Computed values

r2SCAN meta-GGA predicts that Ba3CuGa3 in C2/m has a gallium 4p occupation number per atom of 2.8 and an occupied Ga 4p band centre relative to E_F of -1.51 eV.
r2SCAN meta-GGA predicts that Zr4ZnGeC2 in P-6m2 has a germanium 4p occupation number per atom of 2.8, an occupied Ge 4p band centre relative to E_F of -2.62 eV, a carbon 2p occupation number per atom of 3.3 and an occupied C 2p band centre relative to E_F of -3.17 eV.
r²SCAN+U gives Y2AlVO6 in P21/c an yttrium 4d occupation number per atom of 1.2, a mean energy of the filled yttrium 4d states measured from the valence band edge of -4.59 eV, an aluminum 3p occupation number per atom of 0.6, a mean energy of the filled aluminum 3p states measured from the valence band edge of -5.64 eV, a vanadium 3d occupation number per atom of 3.1 and a mean energy of the filled vanadium 3d states measured from the valence band edge of -2.45 eV.
r2SCAN meta-GGA gives Y2Pd12Ga7 in P-3 an yttrium 4d occupation number per atom of 1.8, an occupied Y 4d band centre relative to E_F of -2.72 eV, a palladium 4d occupation number per atom of 9.3, an occupied Pd 4d band centre relative to E_F of -3.29 eV, a gallium 4s occupation number per atom of 1.2 and an occupied Ga 4s band centre relative to E_F of -7.01 eV.
r²SCAN+rVV10 gives AuGaTe2 in Pna21 a gold 5d occupation number per atom of 9.7, an occupied Au 5d band centre relative to E_F of -4.09 eV, a gallium 4s occupation number per atom of 1.2, an occupied Ga 4s band centre relative to E_F of -7.59 eV, a gallium 4p occupation number per atom of 1.9 and a tellurium 5s occupation number per atom of 1.7.
r2SCAN meta-GGA predicts that KSc(SeO3)2 in Pnma has a potassium 3p occupation number per atom of 6.0, a mean energy of the filled potassium 3p states measured from the valence band edge of -11.34 eV, a scandium 3d occupation number per atom of 1.2, a mean energy of the filled scandium 3d states measured from the valence band edge of -3.26 eV, a selenium 4p occupation number per atom of 2.1 and a mean energy of the filled selenium 4p states measured from the valence band edge of -4.89 eV.
r²SCAN+rVV10 gives La6OsI10 in P-1 a lanthanum 5d occupation number per atom of 2.0, a mean energy of the filled lanthanum 5d states measured from the valence band edge of -2.92 eV, a lanthanum 4f occupation number per atom of 0.2, a mean energy of the filled lanthanum 4f states measured from the valence band edge of -2.55 eV, an osmium 5d occupation number per atom of 6.8 and a mean energy of the filled osmium 5d states measured from the valence band edge of -2.16 eV.
r2SCAN meta-GGA predicts that TlNbV2O8 in Pnma has a vanadium 3d occupation number per atom of 2.9, a mean energy of the filled vanadium 3d states measured from the valence band edge of -2.97 eV, an oxygen 2p occupation number per atom of 4.8 and a mean energy of the filled oxygen 2p states measured from the valence band edge of -2.09 eV.